First-principles data

PBEsol gives Ba/Nb co-substituted Pca2₁ HfO2 (Ba on 3.12% of cation sites, Nb on 6.25% of cation sites) (fully relaxed, one Hf29Nb2BaO64 special quasirandom structure (SQS), single-domain, x_1 along the long axis and x_3 along P, with P referenced to fluorite) (remark: not checked against measurements) a piezoelectric charge constant d33 of -2.2 pm/V, a piezoelectric charge constant d31 of -3.9 pm/V, a piezoelectric charge constant d32 of -1.8 pm/V, a piezoelectric charge constant d15 of -2.4 pm/V, a piezoelectric charge constant d24 of 9.5 pm/V and an effective thin-film piezoelectric constant d33,f, clamped in plane, along c of -4.05 pm/V.
rev-vdW-DF2 gives an ordered monolayer of the alkene C12H7F17 (Si-H* + R-CH=CH2 → Si-CH2CH2R*, R = 1H,1H,2H,2H-perfluorodecyl) on (2×1) phase of H on Si(100) with all dimers doubly occupied (one H per dimer atom) (3.38 molecules/nm², 2 per cell) (remark: not checked against measurements) a reaction energy per molecule relative to the uncoated surface and gas-phase molecules (negative = favorable) of -2.13 eV and an area-normalized reaction energy with respect to the uncoated substrate and the vapor (negative values favorable) of -7.2 eV/nm².
PBEsol gives tetragonal (P42/nmc) Hf0.5Zr0.5O2 with La on 3.12% of the cation sites, Gd on 3.12% of the cation sites and compensating vacancies on 1.56% of the O sites (stress-free, one quasi-random Hf15Zr15LaGdO63 cell) (remark: not checked against measurements; the tetragonal cell is distorted, and is tetragonal only on average) a shortest pseudocubic lattice parameter of 5.101 Å, a pseudocubic lattice parameter b_pc, with a_pc ≤ b_pc ≤ c_pc of 5.103 Å and a long-axis lattice parameter of the pseudocubic cell of 5.180 Å.
PBEsol ΔSCF on r2SCAN+rVV10 geometries gives a C atom (in CH3; bonded to 3 H, and to Ir of the surface) of the adsorbed product of the step Pt(MeCp)Me3 → Pt(MeCp)Me2* + Me* on clean Ir(111) (surface coverage 0.98 nm⁻²) (remark: not checked against measurements; the product may have lower forms) a core-level C 1s binding-energy shift (relative to C bonded to 3 H and C in gaseous Pt(MeCp)Me3, after adding the adsorbate-free surface's work function) of -2.21 eV.
HSE06 gives silicon-site yttrium in β-silicon nitride (overall spin moment 2 μB when the defect charge is +1, 1 μB when it is 0) (remark: it has rearranged away from the named sites; such values missed their lab check) a spectral width of the emission at T = 0 K (e⁻ capture, initial q = +1) of 0.62 eV.
HSE06 gives interstitial H near the interface of SiO2 with the polar 4H-SiC faces, (0001) and (000-1) (1.2 Å into the amorphous SiO2 from interface 1, the Si face, (0001), of 4H-SiC against SiO2, bonded to 1 C at charge +2, bonded to 1 Si at charge -1) (remark: one site in one model; one charge is only metastable; includes a wider rearrangement of the stack; this method missed its lab check; includes rebonding) a vertical charge transition level (charge +2 to +1) above the valence-band maximum of 4H-SiC of 1.59 eV, an E(q = +1, geometry of q = +2) − E(q = +1, relaxed geometry) of 1.96 eV and a configuration coordinate displacement ΔQ for the +2/+1 transition of 6.0 amu^½ Å.
r²SCAN gives the polar Pca2₁ phase of HfO2 with 3.12 cat.% Nb and N on 1.56% of anion sites (fully relaxed Hf31NbO63N supercell, one special quasi-random structure) (remark: not checked against measurements) a unit-cell parameter a of 5.248 Å, a b of 5.025 Å and a lattice constant c of 5.059 Å.
r2SCAN+rVV10 predicts that initially bare Mo(100), after adsorbing 2.5 F per nm² (0.79 nm² cell) (remark: a rebuilt layer, which a real surface needn't reach; r2SCAN+rVV10's magnetism here may be an artefact) has a mean net atomic charge (Bader) of added F with 2 Mo neighbours of -0.74 e and an average F–Mo distance for added F with 2 bonded Mo neighbours of 2.134 Å.
PBEsol predicts that nickel (Ni) (Fm-3m, no. 225) (shear plane (001), shear direction [100], remaining stresses zero) (remark: this method missed its lab check) has a τ_ideal (true shear stress, first peak) of 12.2 GPa and a τ_ideal/G of 0.081.
PBE0-D3(BJ) predicts that the gas-phase reaction Pt(CH3)3Cp → Pt(CH3)Cp + C2H6 (remark: not checked against measurements; a ground state's spin is unsure) has a ΔH_298K of reaction of 91.5 kJ/mol and an entropy change of the reaction at 298 K and 1 bar of 147 J/(mol K).
LDA gives polar orthorhombic (Pca21) ZrO2 with Ti on 6.25% of the cation sites ((001) film, -1% biaxial strain, Zr30Ti2O64 SQS cell, homogeneous polarization switching via Pbcm with O crossing the cation planes) (remark: the same calculation in r2SCAN+rVV10 missed its lab check; real films switch at far lower fields) an intrinsic coercive field from the maximum slope of the switching path, forward of 14.7 MV/cm and an ideal coercive field from the steepest point of the switching energy profile, backward of 14.7 MV/cm.
r²SCAN gives Ge-doped InGaZnO4 (R3m, 25% of Ga sites substituted, 3.1×10²¹ cm⁻³) (non-SOC calculation, crystal with distinct Ga and Zn layers, ordered array of charge-neutral dopants, undoped lattice constants from r2SCAN) (remark: the same calculation in HSE06 missed its lab check) an electron optical mass of 0.656 m_e and an unscreened free-carrier plasma energy of 2.54 eV.
B2GP-PLYP-D3(BJ)//ωB97X-D3(BJ) predicts that the dissociation of an isolated NbO2 molecule into NbO and O⁻ upon capture of a free electron (remark: not checked against measurements) has a thermochemical threshold at 0 K of 5.36 eV.
CCSD(T)-corrected RPA+rSE//r2SCAN+rVV10 predicts that acetic acid adsorbed on α-quartz SiO2(0001) with 9.7 geminal silanols per nm² (molecular adsorption, coverage 0.70 nm⁻²) (remark: this method missed its lab check) has a binding energy to the surface (negative if bound) of -0.63 eV.
harmonic transition-state theory on rev-vdW-DF2 predicts that the reaction Mo(CO)4* → Mo(CO)3* + CO* on Mo/N-terminated β-Mo2N(001) (remark: this method missed its lab check on barriers; a bond is so stretched that an adsorbate may be little more than its pieces; a ligand is bound by another atom than usual; the saddle has no imaginary mode on a rigid slab) has a log10 of the forward rate constant in s⁻¹ at 200 °C of 8.0, a log10 of the forward rate constant in s⁻¹ at 300 °C of 8.8 and a log10 of the forward rate constant in s⁻¹ at 400 °C of 9.4.
DD-PBE0 predicts that interstitial H in amorphous In-Ga oxide (In:Ga = 1:2) (remark: a learned potential made the glass; not checked against measurements; in r2SCAN it would probably ionise first at some sites) has a standard deviation of the easiest single hop's barrier height over sites, for H hopping from metal to metal in charge state -1 of 0.37 eV.
r2SCAN+rVV10 predicts that EtSH adsorbed on bare TiN(111), ending in Ti (molecular adsorption, coverage 1.08 nm⁻²) (remark: the slab's magnetism is unchecked; the slab's magnetism is probably much exaggerated; at best metastable, as a reacted form is lower in r2SCAN+rVV10) has an adsorbate net charge from Bader analysis of -0.55 e, a ΔWF on adsorption of -0.90 eV and an absolute Hirshfeld spin moment of the adsorbate of 0.03 μB.
RPBE//rev-vdW-DF2 gives the elementary step cyclo[C(C(CH)(CH3))CHCHC(CH3)CHCH]* -> cyclo[C(C(C)(CH3))CHCHC(CH3)CHCH]* + H* on the Ru(0001) surface an intrinsic activation energy of the surface step, from the adsorbed reactant of 0.37 eV.
RPBE//rev-vdW-DF2 gives decomposition of adsorbed CHCCCH2CHCO to adsorbed CHCH2CCCH and adsorbed CO on the Rh(211) surface an intrinsic activation energy of the surface step, from the adsorbed reactant of 0.37 eV.
PBEsol ΔSCF on HSE06 geometries gives an O atom (bonded to 2 Si at 1.59 to 1.84 Å with an angle of 90°; 0.0 Å from the defect's centre; 2.6 Å into the amorphous SiO2 from the interface) at an O dangling bond (backed by one Si) (charge -1; 2.6 Å into the amorphous SiO2 from the interface) in a stack of SiO2/Si(001) (model 2) (remark: atoms' shifts narrowly missed their lab check; one small model of the interface) a ΔE_B(O 1s) relative to the same atom in the defect-free system of -2.86 eV, an initial-state term of ΔE_B(O 1s) relative to the same atom in the defect-free model of -2.23 eV and a final-state term of ΔE_B(O 1s) relative to the same atom in the defect-free model of -0.63 eV.
r²SCAN gives O interstitial near the Si(001) interface with Si4O5N2 (0.5 Å into the Si from interface 2, bonded to 2 Si at charge 0, Fermi level at the VBM of Si, against O2 molecules) (remark: one site in one model; not checked against measurements) a ΔE_f, charge state 0 of -4.45 eV.
PBEsol gives L12 zirconium trialuminide (r2SCAN-optimized geometry) a ρλ at constant λ of 9.53 ×10⁻¹⁶ Ω m².
B3LYP-D4/C-PCM gives the third transition state in the aqueous cleavage of the Si-O bond of Si(OSiH3)2(OH)-OH (a cluster model of SiO2) by HF with H3O⁺ (3 further explicit waters, etchant at 1 mol/L, its parts already together, associative path; at this point: H transfer) a Si–O distance to the leaving group of 1.691 Å and a magnitude of the imaginary vibrational frequency of 447 cm-1.
LDA predicts that Be-doped wurtzite GaN with 18.8% cation substitution and compensating N vacancies on 6.25% of N sites (fully relaxed Ga39Be9N45 supercell, one special quasi-random structure) (remark: the same calculation in HSE06 missed its lab check) has a calculated bandgap energy (counting any defect levels) of 1.24 eV.
HSE06 gives O vacancy in the vicinity of the a-Al2O3/a-ZrO2 interface (0.9 Å deep in the a-Al2O3 layer measured from interface 1, bonded to 2 Al and 1 Zr) (remark: one site in one model; a metastable level; includes a wider rearrangement of the stack; not converged with the cell's size; a lower structure may be missing; this method missed its lab check) an ε(+2/+1) − E_VBM, a-ZrO2 of 4.55 eV, an E_C − E_t (+2/+1, a-ZrO2) of 0.51 eV, an ε(+2/+1) − E_VBM, a-Al2O3 of 4.57 eV and an E_C − E_t (+2/+1, a-Al2O3) of 0.87 eV.
r2SCAN+rVV10 on r2SCAN geometries predicts that cleavage through a sheet of interstitial F in the (111) plane of Al (Fm-3m) (3.63 F per nm² or 1 per 4 primitive cells of the plane, neutral cell, cut between atomic planes 2.30 Å apart) (remark: not checked against measurements) has a rigid ΔW_sep per F atom (doped minus pure crystal) of -1.56 eV, an ideal cleavage strength (rigid separation, estimated at the opening where the r2SCAN stress peaks) of 6.06 GPa and a relative change in maximum cleavage stress with respect to the pristine crystal, estimated at the separation where the r²SCAN traction peaks of -56.7 %.
r²SCAN gives a Zn atom (bonded to 5 O; 2.49 Å from the defect) at interstitial H (charge +1; as a hydroxyl; nearest metals Ga at 2.4 Å, Zn at 2.5 Å, In at 2.9 Å, Zn at 2.9 Å and Zn at 3.0 Å) in low-density amorphous InGaZnO4 (5.24 g/cm³) (remark: such values missed their lab check; a learned potential made the glass; includes a lasting rearrangement of the glass) a ⁶⁷Zn quadrupolar coupling constant C_Q of 14.2 MHz and a quadrupolar asymmetry parameter η_Q of 0.76.
HSE06 (partly with r2SCAN force constants) + T-matrix and Boltzmann transport gives C on O's site in rutile GeO2 (P42/mnm) (neutral, averaged over directions) (remark: the same calculation in r2SCAN missed its lab check; the change in the bonds probably reaches beyond the atoms calculated) a 300 K lattice thermal conductivity at a defect density of 1E17 cm-3 of 52.5 W m-1 K-1, a phonon thermal conductivity at 300 K and a defect density of 1 × 10¹⁸ cm⁻³ of 52.4 W m-1 K-1, a phononic thermal conductivity at 300 K with 1 × 10¹⁹ defects per cubic centimetre of 51.6 W m-1 K-1, a phonon thermal conductivity at 300 K and a defect density of 1 × 10²⁰ cm⁻³ of 45.9 W m-1 K-1 and a κ_lat(300 K) at a defect concentration of 1×10²¹ cm⁻³ of 27.8 W m-1 K-1.
HSE06 predicts that self-trapped holes (a peroxide at charge +2) in amorphous In-Ga-Zn oxide (In:Ga:Zn = 1:4:1) (on atoms within a few Å of an O site at the top of the valence band, originally bonded to Ga at 1.84 Å, Zn at 2.04 Å, Ga at 2.18 Å, In at 2.27 Å) (remark: a learned potential made the glass; not checked against measurements, and a related check on crystals missed; a single hole may be bound too weakly; one site in one model; includes a lasting rearrangement of the glass) has a (2+/+) CTL below the CBM of 1.69 eV, a donor ionization energy (+/0) of 1.96 eV, a (2+/+) CTL above the VBM of 1.18 eV and a (+/0) CTL above the VBM of 0.91 eV.
HSE06 gives V_O in a-In-Zn-O (In:Zn = 5:1) (Δμ = 0 relative to ½O2, E_F = CBM, sample 5 with 174 atoms) (remark: a learned potential made the glass; not checked against measurements; the neutral vacancy may ionise in a larger cell) a min. E_f over sites (charge state 0) of 2.18 eV.
PBE0-D3(BJ)//ωB97X-D3(BJ) predicts that the gas-phase dissociation GeMeCl → GeCl + CH3 (remark: not checked against measurements) has a BDE at 0 K of 2.66 eV.
ωB97M-V//r2SCAN+rVV10 gives an inhibitor layer of butylphosphonic acid (bound by BuPO3H2 + OH* → PC4H10O3* + H2O) on amorphous WO3 with 4.1 OH/nm² (model of the native oxide on W) (surface cell area 1.46 nm²) (remark: r2SCAN+rVV10 missed its lab check on layers' densities and losses; one more molecule would fit; one patch of a glass that a learned potential made) a differential adsorption reaction energy per molecule, 0.7 → 1.4 molecules/nm² (negative = exothermic) of -1.11 eV and a differential adsorption reaction energy per molecule, 1.4 → 2 molecules/nm² (negative = exothermic) of -0.70 eV.